First-principles data

formula & space group & system & method & result \\
\hline
orthorhombic EuCm3V4O16 & C222 & - & r2SCAN meta-GGA & volume per atom 14 Å³ per atom \\
rhombohedral Y3Pd8Ag & R3m & - & r2SCAN meta-GGA & formation energy -0.7 eV/atom \\
tetragonal Ca2YbAsCl3 & P4/mmm & - & r2SCAN + spin-orbit coupling & r²SCAN bandgap including SOC 0.00 eV \\
monoclinic Hf2TiNiPd3As4 & Pm & - & r2SCAN meta-GGA & minimum nickel–arsenic bond distance d_min 2.38 Å; minimum palladium–arsenic bond distance d_min 2.45 Å; minimum titanium–arsenic bond distance d_min 2.52 Å; minimum hafnium–arsenic bond distance d_min 2.69 Å \\
monoclinic C12H8CuI2N2O4 & P21/c & - & r2SCAN+rVV10 & formation energy -0.2 eV/atom \\
NiAu3Bi8 & R-3 & - & r2SCAN+rVV10 & imaginary part of the interband dielectric function at 3 eV 15; imaginary part of the interband dielectric function at 5 eV 5.0 \\
monoclinic C8H8BF2LiN2O4 & P21/m & - & r2SCAN+rVV10 & mean Bader charge on fluorine atoms -0.87 e \\
triclinic C3H8Cl5N2NaO2Os & P-1 & - & r2SCAN+rVV10 & average atomic basin volume of sodium from Bader analysis 8.7 Å^3; average atomic basin volume of osmium from Bader analysis 13.4 Å^3; average atomic basin volume of carbon from Bader analysis 10.1 Å^3; average atomic basin volume of oxygen from Bader analysis 19.3 Å^3; average atomic basin volume of nitrogen from Bader analysis 10.8 Å^3; average atomic basin volume of hydrogen from Bader analysis 3.8 Å^3 \\
monoclinic Ni8SbP2 & C2/m & - & r2SCAN meta-GGA & ρ_calc 8.35 g/cm³ \\
monoclinic HfTiPd4 & C2/m & - & r2SCAN meta-GGA & 400–700 nm absorption cross section per volume of a sphere in water in the small-particle limit 10 μm²/μm³; 700–1350 nm absorption cross section per volume of a sphere in water in the small-particle limit 6.6 μm²/μm³ \\
trigonal Cs2LaTa6O3Br15 & P-31c & - & HSE06 hybrid DFT & computed smallest valence-to-conduction band separation at the same k-point 2.14 eV; computed band gap including spin-orbit coupling 1.98 eV; computed lowest direct bandgap including spin-orbit interaction 1.98 eV \\
orthorhombic La2SnS5 & Pbam & - & r2SCAN meta-GGA & C44 52.4 GPa; C55 47.4 GPa; C66 26.7 GPa \\
tetragonal ScAlGe2 & P4/mmm & - & r2SCAN meta-GGA & reflectance at a wavelength of 450 nm 64 %; reflectance at a wavelength of 550 nm 67 %; reflectance at a wavelength of 633 nm 70 %; reflectance at a wavelength of 650 nm 71 % \\
BaMn(SO4)2 & R-3 & - & r2SCAN+U & hydrostatic pressure coefficient of the energy gap 33.1 meV/GPa; computed slope of Eg versus the natural logarithm of volume -1.86 eV; computed aV (lowest direct gap) -2.11 eV; logarithmic volume derivative of the magnetic moment 0.00; bulk modulus under hydrostatic loading 56.2 GPa \\
Sc6CSe3S2 & C2/m & - & r2SCAN meta-GGA & imaginary part of the interband dielectric function at 3 eV 4.8; imaginary part of the interband dielectric function at 5 eV 9.4 \\
triclinic FeGa2SeS3 & P1 & - & r2SCAN meta-GGA & formation energy -0.7 eV/atom \\
Ba2Ag4Bi3Sb & P-4m2 & - & r2SCAN+rVV10 & minimum silver–bismuth bond distance d_min 2.79 Å; minimum silver–antimony bond distance d_min 2.90 Å; minimum barium–bismuth bond distance d_min 3.69 Å \\
Ni5Pt7 & C2/m & - & r2SCAN meta-GGA & unscreened plasma frequency 4.61 eV; rms Fermi velocity ⟨v_F²⟩^(1/2) 3.55 ×10⁵ m/s; ρ0 × λ 10.2 ×10⁻¹⁶ Ω m²; ħω_p,min 4.09 eV; maximum plasma frequency 5.02 eV; ρλ product along the best axis 9.53 ×10⁻¹⁶ Ω m² \\
SrMg2(AsO4)2 & P-1 & - & r2SCAN meta-GGA & minimum arsenic–oxygen bond distance d_min 1.66 Å; minimum magnesium–oxygen bond distance d_min 1.97 Å; minimum strontium–oxygen bond distance d_min 2.52 Å \\
hexagonal Y2VB6 & P6/mmm & - & r2SCAN meta-GGA & mean Bader charge on yttrium atoms 1.62 e; mean Bader charge on vanadium atoms 1.19 e; mean Bader charge on boron atoms -0.74 e \\
monoclinic Rb2AcNpTe4 & P2/m & 237Np Mössbauer spectrum & r2SCAN+rVV10 & Np isomer shift relative to NpAl2 26 mm/s \\
monoclinic In3MoO7 & P21 & - & r2SCAN+U & In 5s electron count per atom (filled states) 0.6; occupied In 5s band center relative to the valence band maximum -5.54 eV; In 5p electron count per atom (filled states) 0.7; occupied In 5p band center relative to the valence band maximum -3.97 eV; Mo 4d electron count per atom (filled states) 3.4; occupied Mo 4d band center relative to the valence band maximum -4.49 eV \\
cubic NbWMo2 & Fm-3m & - & r2SCAN meta-GGA & formation energy -0.1 eV/atom \\
rhombohedral U2Ru3Be & R-3m & - & r2SCAN meta-GGA & U 6d PDOS at EF (states/eV/U atom) 0.35; U 5f PDOS at EF (states/eV/U atom) 1.77; Ru 4d PDOS at EF (states/eV/Ru atom) 0.39 \\